Simulation summary

hydroxylated (1̄11) surface of monoclinic HfO₂ with terminal and bridging OH coverages of 2.3 and 2.3 nm⁻², respectively, reaction O-H* + MoF6 → O-MoF5* + HF (with that O pulled off the surface), 1.31 nm² surface unit cell, gas-phase pressure of 10 Pa
functional: transition-state theory on HSE06-D3(BJ)//r2SCAN+rVV10
remark: r2SCAN+rVV10 missed its lab check on sticking probabilities; a lower path may exist; includes a rearrangement of the surface; the adsorbed and transition states count from slightly different forms of the surface; the adsorbed molecule has a nearly broken bond; with estimated vibrations
Arrhenius activation energy Ea with the adsorbed state as initial state, T = 250 °C: 0.60 eV
decadic logarithm of the rate coefficient in s⁻¹ for reaction out of the adsorbed state at 250 °C: 7.4

amorphous SiO2 with 4.1 OH per nm², reaction C10H23Si* + H2O → C10H24OSi + H* at a full inhibitor layer of (dimethylamino)dimethyl(octyl)silane (bound by SiMe2(nOct)(NMe2) + H* → SiC10H23* + C2H7N; 2.8 per nm²), 1.45 nm² cell, gas at 10 Pa
functional: transition-state theory on HSE06-D3(BJ)//r2SCAN+rVV10
remark: r2SCAN+rVV10 missed its lab check on layers' densities and losses; one patch of a glass that a learned potential made; the reference surface relaxed to a lower form; the slab has a lower form
Arrhenius activation energy Ea with the adsorbed state as initial state, T = 250 °C: 1.09 eV
decadic logarithm of the rate coefficient in s⁻¹ for reaction out of the adsorbed state at 250 °C: -0.6
base-10 logarithm of the reverse rate coefficient in s⁻¹ at 250 °C: 1.7
Arrhenius-form activation energy for release of the gaseous product from the surface at 250 °C: 1.26 eV
common logarithm of k_des in s⁻¹ for the volatile product at 250 °C: 7.3
log10 of the reaction probability at 250 °C: -13.6

TiN(111), with a full layer of F in the places of the next N, reaction F* + MoCl5 → Cl* + MoFCl4, 0.93 nm² cell, gas at 10 Pa
functional: transition-state theory on rev-vdW-DF2//r2SCAN+rVV10
remark: this method missed its lab check on sticking probabilities; an approximate top, which may be no true saddle; with estimated vibrations
Arrhenius activation energy Ea with the adsorbed state as initial state, T = 250 °C: 1.21 eV
decadic logarithm of the rate coefficient in s⁻¹ for reaction out of the adsorbed state at 250 °C: 0.1
base-10 logarithm of the reverse rate coefficient in s⁻¹ at 250 °C: 1.2
log10 of the reaction probability at 250 °C: -12.5

clean (110) facet of W, reaction [C6H5N]H* + Mo(NtBu)2(NMe2)2 → [C6H5N]Mo(NtBu)2(NMe2)* + HNMe2 (Mo(NtBu)2(NMe2)2 = bis(tert-butylimido)bis(dimethylamido)molybdenum) at a full inhibitor layer of aniline (bound by aniline → C6H6N* + ½ H2; 2.7 per nm²), less one molecule per cell,, 1.48 nm² surface unit cell, gas-phase pressure of 10 Pa
functional: transition-state theory on rev-vdW-DF2//r2SCAN+rVV10
remark: not checked against measurements; with estimated vibrations
Arrhenius activation energy Ea with the adsorbed state as initial state, T = 250 °C: 0.62 eV
decadic logarithm of the rate coefficient in s⁻¹ for reaction out of the adsorbed state at 250 °C: 3.3
base-10 logarithm of the reverse rate coefficient in s⁻¹ at 250 °C: 8.6
log10 of the reaction probability at 250 °C: -7.5